Crystal	System	Theory	Remark	Shortest O–In bond [Å]	Maximum bond distance r_max(O–In) [Å]	Substrate–adsorbate bond distance d(O–Si) [Å]
(111)-oriented bixbyite In2O3 with a bare surface	surface O atom (bonded to 3 In, and to Si of the adsorbate; 0.1 Å above the adsorbate-free surface's top heavy atom) beside the adsorbed product of the step SiMe3(NMe2) → SiMe3* + NMe2*, adsorbate coverage of 0.56 per nm²	r²SCAN+rVV10	the product may have lower forms	2.25	2.43	1.68